First-principles data

formula & space group & method & density of states at the Fermi level with spin-orbit coupling [per eV per atom] \\
\hline
Cr4GeTe8 & F-43m & r2SCAN+rVV10 & 0.20 \\
Sc6RhSn2 & P-62m & DFT (r2SCAN) & 0.65 \\
CaRuSb2 & P4/nmm & DFT (r2SCAN) & 0.46 \\
Hf2MoAl3 & R-3m & DFT (r2SCAN) & 0.62 \\